[r2SCAN] N at the interface of a Σ13 (320)[001] symmetric tilt bicrystal of fcc Cu, solute concentration per unit boundary area: 1.45 nm⁻² (remark: this method missed its lab check): strongest-binding-site segregation energy, relative to the most stable site in bulk Cu (negative if bound) = -0.78 eV